Simulation summary

At the r²SCAN level, RbLiAc2O4 (Cmcm, no. 63) shows an energy separation between the two highest valence bands of 0.00 eV.
At the r2SCAN+rVV10 level, FePtSb6 (C2/m, no. 12) shows an energy separation between the two highest valence bands of 0.44 eV.
According to r²SCAN, SrCuAs (P63/mmc, no. 194) has an energy separation between the two highest valence bands of 0.00 eV.
At the r²SCAN level, β-UO2(SO4) shows an energy separation between the two highest valence bands of 0.00 eV.
According to r²SCAN, LiScMo2O8 (P-3m1, no. 164) has an energy separation between the two highest valence bands of 0.02 eV.
At the r2SCAN+rVV10 level, Na2Sc2ZrSe6 (C2/m, no. 12) shows an energy separation between the two highest valence bands of 0.00 eV.
According to r2SCAN+rVV10, CsLiTiBr6 (P312, no. 149) has an energy separation between the two highest valence bands of 0.00 eV.
According to r²SCAN, ZrTiIr2Bi2 (Pm, no. 6) has an energy separation between the two highest valence bands of 0.00 eV.
At the r²SCAN level, AgRhS2 (P63/mmc, no. 194) shows an energy separation between the two highest valence bands of 0.00 eV.
According to r2SCAN+rVV10, CaC2O4·H2O (P21/c, no. 14) has an energy separation between the two highest valence bands of 0.00 eV.
At the r2SCAN+rVV10 level, Sr6Si2NBr (Fm-3m, no. 225) shows an energy separation between the two highest valence bands of 0.00 eV.
According to r2SCAN+rVV10, Tl2PdBr2Cl2 (Cmmm, no. 65) has an energy separation between the two highest valence bands of 0.53 eV.
At the r2SCAN+rVV10 level, Cs4ZnBi2 (C2221, no. 20) shows an energy separation between the two highest valence bands of 0.24 eV.
At the r2SCAN+rVV10 level, SrIn2S4 (Fddd, no. 70) shows an energy separation between the two highest valence bands of 0.00 eV.
According to r²SCAN, LaZnInS3 (Pnma, no. 62) has an energy separation between the two highest valence bands of 0.32 eV.
According to r²SCAN, IrAsP (P21/c, no. 14) has an energy separation between the two highest valence bands of 0.42 eV.